[PBEsol on HSE06 geometries] GeO2/Ge(111) stack, Ge dangling bond (backed by three Ge) (charge -1; 0.5 Å into the Ge from the interface; nearest its centre are Ge at 0.0 Å, Ge at 2.5 Å and Ge at 2.5 Å) in a stack (remark: atoms' shifts narrowly missed their lab check; one small model of the interface): initial-state Ge 2p BE with the defect minus that without it, for one atom 3.8 Å from the defect center = -0.28 eV, initial-state Ge 2p BE with the defect minus that without it, for one atom 3.9 Å from the defect center = -0.27 eV, defect-induced initial-state Ge 2p binding-energy shift averaged over 2 atoms 4.0 Å from the defect center = -0.27 eV, initial-state O 1s BE with the defect minus that without it, for one atom 4.1 Å from the defect center = -0.21 eV, initial-state Ge 2p BE with the defect minus that without it, for one atom 4.1 Å from the defect center = -0.28 eV, initial-state Ge 2p BE with the defect minus that without it, for one atom 4.2 Å from the defect center = -0.26 eV